DFT results

## electron-attachment-induced cleavage of vapor-phase SeOBr2 into neutral SeBr2 and the atomic oxygen anion
r²SCAN-D4//ωB97X-D3(BJ) results
remark: not checked against measurements
thermochemical threshold at 0 K: 2.37 eV

## hexagonal BeO (space group No. 186), glide on (10-10) with slip vector 1/3[-12-10], slip between atomic layers separated by 1.55 Å
r2SCAN meta-GGA results
remark: not checked against measurements
unstable stacking fault energy γ_usf with relaxation only normal to the slip plane: 2681 mJ/m²
u_max/u_slip on the γ-line, with relaxation only perpendicular to the slip plane: 0.5
maximum restoring stress, relaxation along the plane normal only: 34.36 GPa

## solid C3H12BN (SMILES [BH3-][N+](C)(C)C), crystal of discrete molecules packed in R3m, 1 f.u. in the primitive cell
rev-vdW-DF2 results
mass per unit volume: 0.901 g cm⁻³
lattice constant a: 8.937 Å
lattice constant c: 5.832 Å
lowest optic mode frequency at the Brillouin-zone centre: 38 cm^-1

## amorphous In-Ga-Zn oxide (In:Ga:Zn = 4:2:3), In atom (bonded to 6 O at 2.05 to 2.51 Å), defect-free, quenched sample 2
LAK on r²SCAN geometries results
remark: such values missed their lab check, which had only other elements; a learned potential made the glass
¹¹⁵In quadrupolar coupling constant C_Q: 322 MHz

## amorphous In-Ga-Zn-O (In:Ga:Zn = 2:1:2), O atom (of a hydroxyl; neighbours Ga at 1.91 Å (which has 4 O), Zn at 2.08 Å (5 O), In at 2.57 Å (6 O); H at 0.997 Å; 1.0 Å from the defect) at interstitial H (charge +1; as a hydroxyl; nearest metals Ga at 2.3 Å, Ga at 2.5 Å, Zn at 2.7 Å, Ga at 3.3 Å and In at 3.3 Å), broadening width 1 eV, energies corrected to reproduce the experimental peak in ZnO
r²SCAN with half a core hole results
remark: not checked against measurements; a learned potential made the glass; includes a lasting rearrangement of the glass
O K-edge XANES peak height (absolute cross section, peak 1 of 3): 1.10 Mb
O K-edge XAS peak cross-section (peak 2 of 3): 1.41 Mb
photoabsorption cross-section σ at the 3rd of 3 O K-edge peaks: 0.67 Mb

## cubic rocksalt (B1) Ga0.75Sc0.25N with 16.7% indium substitution on the cation sublattice, zero pressure, one Ga28Sc12In8N48 SQS
r2SCAN meta-GGA results
remark: not checked against measurements
cell length a: 4.381 Å

## Au substituting for Mo in free-standing monolayer 2H-MoTe2
r²SCAN+rVV10 results
remark: a lower bound, as the guest's own compounds aren't counted; not checked against measurements
formation energy at q = 0 under molybdenum-rich conditions with face-centered cubic gold as the Au source: 3.40 eV
formation energy at q = 0 under tellurium-rich conditions with face-centered cubic gold as the Au source: 2.74 eV

## OH-covered amorphous SiO2 (4.1 nm⁻²), etch step (*O)2SiF2 + HF(g) → (*O)SiF3 + *OH (HF breaking the Si-O back bond, with a neighbouring group of the surface as the proton's relay; once the site has reacted with 1 HF), four-coordinate silicon site, initial bond distances 1.57 and 1.57 Å to fluorine, 1.61 and 1.61 Å to oxygen, 1.45 nm² cell
HSE06-D3(BJ)//r²SCAN+rVV10 results
remark: r2SCAN+rVV10 missed its lab check on barriers; a higher saddle may lie on the way; one patch of a glass that a learned potential made; one site of one small amorphous model; the surface is metastable, as it has a lower form
reaction barrier with respect to the adsorbed reactant: 1.88 eV
ETS − E_separated reactants: 1.15 eV
transition-state energy relative to the final state, ETS − EFS: 1.64 eV

## fluorinated beta-Ga2O3(010), 11.6 F/nm², reaction Ga* + 3 F* + N2H4(g) → Ga vacancy + GaF3(N2H4)(g) at a top Ga atom (originally bonded to 3 F and 2 O), 1.37 nm² supercell
r²SCAN+rVV10 results
remark: not checked against measurements; the surface is metastable, as it has a lower form
net reaction energy per atom removed: 3.18 eV

## amorphous In-Ga-Zn-O (In:Ga:Zn = 2:2:1), O atom (bonded to 2 In and 1 Ga; 3.40 Å from the defect) at interstitial H (charge +1; as a hydroxyl; nearest metals Ga at 2.5 Å, Zn at 2.6 Å, In at 2.8 Å, In at 2.8 Å and In at 3.0 Å)
HSE06 on r²SCAN geometries results
remark: such values missed their lab check; a learned potential made the glass
¹⁷O quadrupolar coupling constant C_Q: 5.26 MHz

## CHCHCHCHCHCHCCH adsorbed on Al-terminated θ-CuAl2(001)
rev-vdW-DF2 results
net QTAIM charge on the adsorbate: -4.72 e
ΔΦ (after minus before adsorption) at one adsorbate per 1.46 nm²: -0.03 eV
largest harmonic frequency of the adsorbed species: 3043 cm^-1

## Ru(0001)-p(2×2)-O (θ = 1/4, hcp sites), Ga atom (bonded to 3 C, and to O of the surface) of intact adsorbed GaEt3, coverage = 0.99/nm2
r²SCAN ΔSCF on r²SCAN+rVV10 geometries results
remark: not checked against measurements; at best metastable, as a reacted form is lower
core-level Ga 2p3/2 binding-energy shift (relative to Ga bonded to 3 C in gaseous GaEt3, after adding the adsorbate-free surface's work function): -1.62 eV
initial-state part of the Ga 2p3/2 shift (relative to Ga bonded to 3 C in gaseous GaEt3, after adding the adsorbate-free surface's work function): 0.26 eV
final-state (screening) part of the Ga 2p3/2 shift (relative to Ga bonded to 3 C in gaseous GaEt3, after adding the adsorbate-free surface's work function): -1.88 eV

## pyridine adsorbed on Si(111), with one H on each top Si atom, molecular adsorption, coverage 0.87 nm⁻²
r²SCAN+rVV10 results
nearest nonbonded approach of adsorbate C to surface H: 2.77 Å

## fcc Ir(100) under a thin melt-quenched SiO2 layer, layer of 38 atoms per nm², mean of 2 samples, 118 Å² surface cell
PBEsol + SOC + Boltzmann transport results
remark: the same calculation in r2SCAN missed its lab check; a learned potential made the layer
1 - p (0 for a specular surface): 0.722
Δρ·d per surface, thick-film limit: 5.55 μΩ cm nm

## amorphous In-Ga-Zn-O (In:Ga:Zn = 1:3:6), O atom (neighbours Ga at 1.81 Å (which has 4 O), Zn at 2.03 Å (5 O), Zn at 2.03 Å (5 O), In at 2.49 Å (6 O)), pristine, quenched model 4, 1 eV broadening, energies calibrated against the measured ZnO peak
r²SCAN with a full core hole results
remark: such values missed their lab check; a learned potential made the glass
O K-edge onset energy (σ = 0.25 Mb): 532.13 eV
centroid energy of the O K-edge absorption spectrum between 528 and 548 eV: 538.54 eV
X-ray absorption peak energy Ep (O K edge, 1st of 2 peaks): 534.1 eV
E_peak (O K-edge XAS, 2nd of 2 peaks): 539.9 eV

## HfO2 in the centrosymmetric orthorhombic Pbcn structure with lanthanum and scandium substituting for 6.25% and 6.25% of the cations, respectively, and charge-balancing vacancies at 3.12% of the oxygen positions, zero pressure, one Hf28La2Sc2O62 SQS
r²SCAN+rVV10 results
remark: not checked against measurements
energy above the polar orthorhombic phase (Pca2_1): 72.2 meV per formula unit